PBEsol gives D024 TiPt3 (P63/mmc) (crystal structure from r2SCAN) an average carrier speed at the Fermi level of 3.04 ×10⁵ m/s. transition-state theory on ωB97M-V//r2SCAN+rVV10 predicts that the reaction AsH3(g) + H* → AsH2* + H2(g) (exchange with a surface group; the two bonds swap partners) at a surface Si atom that is rebonded to a step on H-passivated Si(001)-(2×1) with rebonded SB step edges (surface cell area 4.73 nm²) (remark: not checked against measurements; a lower path may exist) has a base-10 logarithm of the per-site rate (s⁻¹, per free site) of barrier crossing from the gas at 1 Torr and 400 °C of -13.7, a base-10 logarithm of the per-site rate (s⁻¹, per free site) of barrier crossing from the gas at 1 Torr and 600 °C of -9.8, a base-10 logarithm of the per-site rate (s⁻¹, per free site) of barrier crossing from the gas at 1 Torr and 800 °C of -7.3, a base-10 logarithm of the per-site rate (s⁻¹, per free site) of barrier crossing from the gas at 1 Torr and 1000 °C of -5.6, a log10 k (s⁻¹) for barrier crossing from the adsorbed state, 400 °C of -6.7 and a log10 k (s⁻¹) for barrier crossing from the adsorbed state, 600 °C of -2.5. r2SCAN+rVV10 on rescaled PBEsol geometries gives cleavage through a sheet of Cu on Co sites in the (0001) plane of Co (P63/mmc) (4.78 Cu per nm² or 1 per 4 primitive cells of the plane, neutral cell, cut between atomic planes 1.98 Å apart) (remark: the same calculation in PBEsol missed its lab check) a segregation energy per Cu atom from the bulk to the relaxed fracture surface (negative for an embrittler) of -0.27 eV and a relative change in relaxed cleavage energy compared with the pristine crystal of -4.1 %. DD-r2SCAN gives the carbon interstitial in wurtzite AlN (P63mc) (spin state with total moment 1 μB for defect charge +1 and 2 μB for defect charge 0) (remark: the spin is unsure; such values missed their lab check) a relaxation energy in charge state +1, from the equilibrium geometry of charge state 0 of 1.16 eV, a HR factor, q = +1, starting at the q = 0 geometry of 18, an effective vibrational quantum ħΩ at charge +1 along the generalized coordinate Q between charge states +1 and 0 of 59 meV, a relaxation energy in charge state 0, from the equilibrium geometry of charge state +1 of 1.07 eV, a HR factor, q = 0, starting at the q = +1 geometry of 15 and an effective vibrational quantum ħΩ at charge 0 along the generalized coordinate Q between charge states +1 and 0 of 63 meV. r2SCAN+rVV10 gives a free-standing (101) film of 5 cation layers cut from tetragonal (P42/nmc) HfO2 (indexed on a 3.6 × 3.6 × 5.2 Å cell, with 5 H2O taken up on each face per 45 Å² cell) (remark: not checked against measurements; it may have no barrier to the lower form; only metastable) an average bond length in cation layer 1 from the surface (averaged over both surfaces) of 2.118 Å, an average bond length in cation layer 2 from the surface (averaged over both surfaces) of 2.119 Å and an average bond length in cation layer 3 from the surface (averaged over both surfaces) of 2.137 Å. ωB97M-V/SMD//B3LYP-D4 gives Si(CH2SiH3)(OH)2–CH2SiH3 in aqueous solution (unreacted, with the bond to be attacked shown as a dash) a Wiberg bond index (WBI) for the Si-C bond to the departing group of 0.80, a charge of the central Si in Knizia's intrinsic atomic orbital scheme of 1.73 e, an intrinsic atomic orbital (IAO) charge of the departing carbon of -1.12 e, a HOMO energy level (E_HOMO) of -10.302 eV and a LUMO level (possibly a diffuse orbital) of 0.844 eV. r²SCAN predicts that SiC (polytype 4H, P63mc) with 7.6×10²⁰ cm⁻³ of Ga impurities at 1.56% occupancy of the C sublattice (ordered array of neutral impurities on hexagonal (h) sites, 4 nearest-neighbor Si, pure host's r2SCAN lattice, local symmetry 3m, spin-orbit coupling neglected) (remark: not checked against measurements; another form is close in energy, and other methods may prefer it) has a computed Δ(EC − EV) on doping for the host-like band edges of 0.127 eV. LAK on r2SCAN geometries gives a Zn atom (bonded to 4 O; 3.38 Å from the defect) at interstitial H (charge -1; as a hydroxyl; nearest metals Ga at 2.4 Å, In at 2.7 Å, In at 2.8 Å, Ga at 3.1 Å and Zn at 3.4 Å) in amorphous In-Ga-Zn oxide (In:Ga:Zn = 1:3:2) (remark: such values missed their lab check; a learned potential made the glass; metals trap two of the electrons, and in HSE06 such forms are almost never as stable as charge +1) a nuclear quadrupole coupling constant C_Q of ⁶⁷Zn of 41.4 MHz. r2SCAN+rVV10 predicts that the reaction B-N + H2 → B-H + H-N of one molecule with one B-N bond in amorphous sp²-BN (single 1.48 Å bond picked for low TS energy, attacked B 3-fold coordinated by N, leaving N 3-fold coordinated by B with its other bonds at 102° and 143° to this one) (remark: this method missed its lab check on reaction energies; the glass is a bond-switching model; other bonds change too) has an overall reaction energy from the free gas molecule and guest-free glass to the product (negative if downhill) of -1.59 eV. HSE06 gives a Si dangling bond (backed by three O) near the interface of SiO2 on Si(001) under 1.5% biaxial tension (3.6 Å into a-SiO2 from interface 2 (EF = E_VBM of Si, μ set by H2 molecules)) (remark: one site in one model; not checked against measurements) an E_f from the H-passivated site, q = +1 of 1.97 eV, an E_f from the H-passivated site, q = 0 of 1.96 eV and an E_f from the H-passivated site, q = -1 of 3.70 eV. r²SCAN gives interstitial H near the interface of amorphous SiO2 on amorphous InGaZnO4 (model 2) (5.0 Å into the amorphous InGaZnO4 from interface 1, bonded to 1 O at charge +1, bonded to 2 In at charge -1, Fermi level at the VBM of amorphous InGaZnO4, against H2 molecules) (remark: one site in one model; not checked against measurements) an E_f (q = +1) of -2.00 eV and an E_f (q = -1) of 2.98 eV. B2GP-PLYP-D3(BJ)//ωB97X-D3(BJ) gives the gas-phase dissociative ionization e⁻ + CuCp(SMe2) → Cu(SMe2) + Cp⁺ + 2 e⁻ (remark: not checked against measurements) a thermochemical threshold at 0 K of 11.75 eV. r2SCAN+rVV10 gives Te adsorbed on free-standing single-layer 2H-WS2 a favored charge state with the Fermi energy at the gap centre of 0.00 e. detailed balance with unit sticking on r2SCAN+rVV10//rev-vdW-DF2 predicts that Ni(acac)2 adsorbed on Al/Ni-terminated NiAl(110) (acac: acetylacetonate) (remark: the same calculation in rev-vdW-DF2 missed its lab check on binding energies) has a base-10 logarithm of the desorption rate constant in s⁻¹ at 200 °C of -6.9, a base-10 logarithm of the desorption rate constant in s⁻¹ at 300 °C of -2.7 and a base-10 logarithm of the desorption rate constant in s⁻¹ at 400 °C of 0.3. RPBE//r2SCAN+rVV10 predicts that the reaction Et* + H* → C2H6 (ligand's removal by adsorbed hydrogen; following C2H6 → Et* + H*) on clean Ir(111) (surface cell area 1.02 nm²) (remark: not checked against measurements) has a reaction energy to the separated products of -0.57 eV, a reaction energy with products still adsorbed of -0.30 eV and a ΔE_des of the gaseous product of -0.27 eV. r2SCAN+rVV10//rev-vdW-DF2 predicts that TaH2Cp2 adsorbed on Si-terminated TaSi2(10-12) (remark: the same calculation in rev-vdW-DF2 missed its lab check) has a formation energy w.r.t. Ta(s) + CH4(g) + H2(g) of 9.99 eV. rev-vdW-DF2 predicts that P in place of one Si atom 2.6 Å below the Si/Ti-terminated Ti5Si3(0001) surface has a perpendicular height of phosphorus measured from the outermost atoms of the clean surface of -2.61 Å, a displacement Δr of P from its nominal lattice site of 0.06 Å, a nearest-neighbor P–Ti distance of 2.54 Å, a nearest-neighbor P–Si distance of 3.06 Å, a QTAIM charge of P of -1.76 e and a max. host atom displacement of 0.07 Å. ωB97M(2)//PBE0-D3(BJ) predicts that the gas-phase reaction InCl2(NEtMe) → InCl2(NHMe) + C2H4 (remark: not checked against measurements) has a reaction enthalpy ΔHr at T = 298 K of 84.8 kJ mol⁻¹. rev-vdW-DF2 predicts that Mo(NH3)F4* → Mo(NH2)(HF)F3* on the Mo/N-terminated β-Mo2N(001) surface (remark: this method puts whole depositions too far uphill) has an energy of reaction with all species adsorbed separately of 0.78 eV. harmonic transition-state theory on optB88-vdW//rev-vdW-DF2 predicts that the reaction CH3* → CH2* + H* on Si-terminated ZrSi2(021) (axes c < a < b) (remark: the same calculation in rev-vdW-DF2 missed its lab check on barriers) has a log10 of the forward rate coefficient in s⁻¹ at 200 °C of 2.7, a log10 of the forward rate coefficient in s⁻¹ at 300 °C of 4.5, a log10 of the forward rate coefficient in s⁻¹ at 400 °C of 5.7 and a log₁₀(k_−1/s⁻¹), reverse step, per site with θ = 1 for each reacting adsorbate, T = 300 °C of 6.3. RPBE ΔSCF on r2SCAN+rVV10 geometries predicts that an N atom (in C8H24N4Ta; bonded to 2 C and Ta, and to Mo of the surface; one of 3 alike) of the adsorbed product of the step Ta(NMe2)5 → Ta(NMe2)4* + NMe2* on bare Mo(110) (coverage 0.89 per nm²) (remark: its lab check passed, but had no case like this; the product may have lower forms) has a N 1s BE (vs. EF, one-point calibration to experiment) of 399.19 eV. r2SCAN + Boltzmann transport with a constant mean free path gives orthorhombic YNiSn (Pnma) (r2SCAN-relaxed structure, b < a < c) (remark: this method missed its lab check; so anisotropic that a polycrystal's value can lie far from the mean) an apparent carrier density 1/(e·abs(⟨RH⟩)) at 295 K of 2.43 ×10²² cm⁻³ and a ratio of Hall mobility to mean free path (in nm) at 295 K of 1.46 cm²/Vs. HSE06 on r2SCAN geometries predicts that an In atom (bonded to 6 O; 3.39 Å from the defect) at an O vacancy (charge +2; the missing O was bonded to 1 In and 3 Zn; nearest metals Zn at 2.3 Å, Zn at 2.3 Å, Zn at 2.5 Å, In at 2.5 Å and Zn at 3.0 Å) in In-Zn-O in the amorphous phase (In:Zn at. ratio 1:1) (remark: such values missed their lab check, which had only other elements; a learned potential made the glass) has a ¹¹⁵In quadrupole coupling C_Q (eQV_zz/h) of 238 MHz. r2SCAN-D4/SMD//B3LYP-D4 predicts that the aqueous cleavage of the Si-Si bond of SiH2(OH)-Si(SiH3)3 (a cluster model of silicon) by HF2⁻ (3 further explicit waters, etchant at 1 mol/L, associative path) (remark: this method missed its lab check) has a free energy of the product complex with respect to the isolated reactants at 25 °C of -85.8 kJ mol⁻¹.